K2Co3(P2O7)2·2H2O (space group P2_1/c) | r2SCAN+U | average Bader charge of K: 0.89 e | average Bader charge of Co: 1.50 e | average Bader charge of H: 0.64 e | average Bader charge of P: 3.86 e | average Bader charge of O: -1.52 e